## ScGa3Al2 (P4/mmm)
r2SCAN, from the optical spectrum results
plasma frequency of the conduction electrons: 6.24 eV

## NiBi2Se (R-3m)
a learned potential, quasi-harmonic to first order, on a structure that the potential relaxed and DFT didn't results
direction-averaged linear CTE at 300 K (MLIP): 14.8 10⁻⁶/K
Grüneisen parameter γ at 300 K (MLIP): 1.53
(∂P/∂T)_V at 300 K from a machine-learned interatomic potential: 2.58 MPa/K
MLIP-predicted coefficient of thermal expansion α_a at 300 K: 13.2 10⁻⁶/K
coefficient of thermal expansion in the b direction at 300 K calculated with a machine learning interatomic potential: 13.2 10⁻⁶/K
axial thermal expansivity (1/c)(dc/dT) at 300 K from an ML potential: 17.9 10⁻⁶/K

## Sc3Ni3Ga3H2 (P-62m)
r2SCAN results
computed band gap: 0.0 eV

## Nb3Bi2 (I4/mmm)
isotropic Eliashberg theory in PBEsol results
isotropic Migdal–Eliashberg critical temperature: 1.0 K

## HBO2 (P2_1), gap: G0W0, wavelength: 157, thickness: 500
r2SCAN+rVV10 with independent particles and G0W0's gap, at long wavelengths results
static refractive index in the independent-particle approximation: 1.59
Δn(ω→0) in the IPA: 0.066
experimental value: HBO2 (metaborite, cubic): refractive index 1.616 (at 589 nm, isotropic)

## KSi2P3 (C2/c)
HSE06 results
computed band gap: 1.7 eV

## Cs2LiGaF6 (P-3m1)
r2SCAN results
ion-clamped dielectric constant: 2.18
lowest zone-center optical phonon frequency: 47 cm^-1
maximum phonon frequency ω_max at Γ (with NAC): 574 cm^-1

## Hg4B4O8·H2O (C2)
r2SCAN results
volume per atom: 14 Å3/atom